Simulation summary

| Formula | Symmetry | Functional | Mean atomic volume [Å³ per atom] |
|---|---|---|---|
| tetragonal DyCo2B2 | I4/mmm | r²SCAN | 11.6 |
| cubic Cs2YbCdF6 | Fm-3m | r²SCAN | 18.8 |
| CuAs2 | Pnnm | r²SCAN | 17.3 |
| orthorhombic HgGaAsCl2 | Fddd | r²SCAN | 27.8 |